Calculated properties

| Compound | Symmetry | System | Functional | Remark | Effective mass of electrons [m_0] |
|---|---|---|---|---|---|
| RbLiSO4 | P6_3 | - | DFT (PBE) | - | 0.57 |
| ordered Ge0.2Si0.8 | R3m | - | DFT (PBEsol) | - | 0.27 |
| ordered HfS0.5Se1.5 | - | atomically thin sheet | r2SCAN+rVV10 | doubtful | 0.39 |
| KLaZr2O6 | Fm-3m | - | AM05 | - | 2.43 |